Computed values

Task: estimate the MVS result for Ti3CrC4 (#166).
Answer: D(E) averaged from about 0.4 eV below to about 0.4 eV above EF 0.323 states/eV per atom, spin polarization near the Fermi level 46.53 % and largest single-site spin moment (m_max) 1.869 Bohr magnetons

Task: estimate the HISS result for substitutional La on the Ta site (LaTa) (6-fold site) in Ta4AlC3 MAX phase (dopant: La, 12.5%).
Answer: D(E) averaged from about 0.4 eV below to about 0.4 eV above EF 0.199 states/eV per atom

Q: What does rVV10 give for substitutional Mg on the Ti site (MgTi) in ZrTiSe4 (#10) (1 of 4 replaced)?
A: The D(E) averaged from about 0.4 eV below to about 0.4 eV above EF is 0.338 states/eV per atom.

Task: estimate the r2SCAN meta-GGA result for MgCu2-type CePt2.
Answer: D(E) averaged from about 0.4 eV below to about 0.4 eV above EF 0.905 states/eV per atom, spin polarization near the Fermi level 47.20 % and largest single-site spin moment (m_max) 0.966 Bohr magnetons

Task: estimate the r2SCAN meta-GGA result for Zr4Pd2Bi5Sb (#42).
Answer: D(E) averaged from about 0.4 eV below to about 0.4 eV above EF 0.538 states/eV per atom and ΔH_mix relative to Zr2PdSb3 (P-4m2) and Zr2PdBi3 (P-4m2) 10.15 meV atom⁻¹

Task: estimate the r2SCAN+rVV10 result for a neutral Se interstitial (Se_i) in Pt2Se3 (#12) (30-atom supercell).
Answer: D(E) averaged from about 0.4 eV below to about 0.4 eV above EF 0.262 states/eV per atom

Task: estimate the HSE06 hybrid DFT result for Cu substituting for W in WRh3 (P63/mmc) (1 in 6).
Answer: D(E) averaged from about 0.4 eV below to about 0.4 eV above EF 0.575 states/eV per atom

Q: What does DFT (PBEsol) give for substitutional Ni on the Au site (NiAu) in NbAu2 (#191) (1 of 18 replaced)?
A: The D(E) averaged from about 0.4 eV below to about 0.4 eV above EF is 0.335 states/eV per atom.

Task: estimate the HSE12s result for Cu substituting for Ag in Y5Rh2Ag (Fmmm) (1 in 4).
Answer: D(E) averaged from about 0.4 eV below to about 0.4 eV above EF 0.747 states/eV per atom

Q: What does DFT (PBEsol) give for substitutional Sn on the Ti site (SnTi) in Ti2GaN MAX phase (1 of 16 replaced)?
A: The D(E) averaged from about 0.4 eV below to about 0.4 eV above EF is 0.437 states/eV per atom.

Task: estimate the DFT (PBEsol) result for substitutional P on the Se site (PSe) in Cu3AsSe4 (#215) (dopant: P, 6.25%).
Answer: D(E) averaged from about 0.4 eV below to about 0.4 eV above EF 0.474 states/eV per atom

Q: What does DFT (PBEsol) give for ScZrRuIr (#216)?
A: The D(E) averaged from about 0.4 eV below to about 0.4 eV above EF is 0.332 states/eV per atom.

Task: estimate the r2SCAN meta-GGA result for substitutional Ba on the Sr site (BaSr) in Sr2Pd6BSi (#166) (1 of 8 replaced).
Answer: D(E) averaged from about 0.4 eV below to about 0.4 eV above EF 0.396 states/eV per atom

Q: What does r2SCAN meta-GGA give for NbIr2Co (#123)?
A: The D(E) averaged from about 0.4 eV below to about 0.4 eV above EF is 0.519 states/eV per atom.

Task: estimate the r2SCAN+SOC result for substitutional N on the C site (NC) (next to 2 Tc and 4 U) in UTcC2 (#62) (dopant: N, 12.5%).
Answer: D(E) averaged from about 0.4 eV below to about 0.4 eV above EF 1.157 states/eV per atom

Task: estimate the DFT (PBEsol) result for Ir.
Answer: D(E) averaged from about 0.4 eV below to about 0.4 eV above EF 0.914 states/eV per atom

Q: What does rMS-RPBEl give for substitutional Si on the As site (SiAs) in TaNbCAs (#164) (1 of 8 replaced)?
A: The D(E) averaged from about 0.4 eV below to about 0.4 eV above EF is 0.317 states/eV per atom.

Task: estimate the PBEsol+SOC result for substitutional Br on the S site (BrS) in 3R-LiTiS2 (#166) (dopant: Br, 12.5%).
Answer: D(E) averaged from about 0.4 eV below to about 0.4 eV above EF 0.555 states/eV per atom

Q: What does MS-PBEl give for SrRuSn3 (#107) (remark: doubtful: a reported test of magnetic order or of stability may not show what is said of it)?
A: The D(E) averaged from about 0.4 eV below to about 0.4 eV above EF is 0.627 states/eV per atom.

Q: What does DFT (PBEsol) give for a neutral N monovacancy (VN) (next to 6 Hf) in Hf6TiN7 (#148) (28-atom supercell)?
A: The D(E) averaged from about 0.4 eV below to about 0.4 eV above EF is 0.347 states/eV per atom.

Task: estimate the BEEF-vdW result for substitutional Cd on the Bi site (CdBi) in RhPdBi4 (#123) (1 of 16 replaced).
Answer: D(E) averaged from about 0.4 eV below to about 0.4 eV above EF 0.514 states/eV per atom

Q: What does N12 give for Ta2V (#123)?
A: The D(E) averaged from about 0.4 eV below to about 0.4 eV above EF is 1.482 states/eV per atom.

Task: estimate the PBEsol+D3 result for Ag3Sb (#194).
Answer: D(E) averaged from about 0.4 eV below to about 0.4 eV above EF 0.283 states/eV per atom

Task: estimate the vdW-DF2 result for a neutral Se monovacancy (VSe) (site 6 of 8) in TaSn2PtSe8 (#6) (36-atom supercell).
Answer: D(E) averaged from about 0.4 eV below to about 0.4 eV above EF 0.236 states/eV per atom